Simulation summary

r2SCAN+rVV10, from the Fermi surface predicts that Sr₃Hg₆Cd₅Te₂ (R3̄m) has an average plasma frequency of 3.98 eV.
r2SCAN, from the Fermi surface gives Ta₅Se₂ (I4/mmm) an average plasma frequency of 3.74 eV.
r2SCAN+rVV10, from the Fermi surface gives NdIrPt₂Be₂ (Pmma) an average plasma frequency of 5.29 eV.
r2SCAN+rVV10, from the Fermi surface predicts that LuTaCN (P4/nmm) has an average plasma frequency of 4.63 eV.
r2SCAN, from the Fermi surface predicts that LaRhGe (Pnma) has an average plasma frequency of 1.56 eV.
r2SCAN+rVV10, from the Fermi surface predicts that Mo₂Se (P4/nmm) has an average plasma frequency of 4.55 eV.
r2SCAN+rVV10, from the Fermi surface gives CoCuAl₆Te₂ (P4mm) an average plasma frequency of 3.28 eV.
r2SCAN, from the Fermi surface predicts that CsRh3S6 (P-31m) has an average plasma frequency of 1.55 eV.
r2SCAN, from the Fermi surface predicts that Nb₃Te₂ (I4/mmm) has an average plasma frequency of 4.30 eV.
r2SCAN, from the Fermi surface predicts that LuFe2Ge2 (I4/mmm) has an average plasma frequency of 3.99 eV.
r2SCAN+rVV10, from the Fermi surface predicts that Nb₂BS (P6₃/mmc) has an average plasma frequency of 5.07 eV.
r2SCAN, from the Fermi surface gives ScCrC2 (Pmmn) an average plasma frequency of 2.30 eV.
r2SCAN, from the Fermi surface predicts that ZrCuSi₂ (P4/nmm) has an average plasma frequency of 4.22 eV.
r2SCAN, from the Fermi surface gives CsIn4As2 (I4/mmm) an average plasma frequency of 2.39 eV.
r2SCAN+rVV10, from the Fermi surface gives In₃Hf₂NCl₂ (P3̄m1) an average plasma frequency of 5.58 eV.
r2SCAN+rVV10, from the Fermi surface gives BaTaN₂ (P4/nmm) an average plasma frequency of 3.41 eV.
r2SCAN+rVV10, from the Fermi surface gives Nb5Ni4P4 (I4/m) an average plasma frequency of 2.42 eV.
r2SCAN+rVV10, from the Fermi surface predicts that Y3Rh2Si3 (Cmcm) has an average plasma frequency of 2.30 eV.
a sum over the Fermi surface (r2SCAN on LDA's structure, without spin-orbit coupling) predicts that WReTe₂ (Pm) has an average plasma frequency of 1.80 eV, a smallest unscreened plasma frequency for any polarisation direction of 0.21 eV, a largest principal value of the plasma frequency tensor of 3.10 eV, a root-mean-square Fermi speed ⟨v_F²⟩^(1/2) of 4.08 10⁵ m/s, a ρλ of 66.9 10⁻¹⁶ Ω m² and a ρλ along the best axis of 22.9 10⁻¹⁶ Ω m².
r2SCAN, from the Fermi surface predicts that delta-Ni₃Sb has an average plasma frequency of 4.99 eV.
r2SCAN, from the Fermi surface predicts that CsMn₂P₂ (I4/mmm) has an average plasma frequency of 1.63 eV.
r2SCAN, from the Fermi surface predicts that ScNbSn (P6₃/mmc) has an average plasma frequency of 1.69 eV.
r2SCAN, from the Fermi surface predicts that Hg₂₄Pb₁₇Se₁₁ (Amm2) has an average plasma frequency of 3.89 eV.
r2SCAN, from the Fermi surface gives full-Heusler LiRh₂Si an average plasma frequency of 6.74 eV.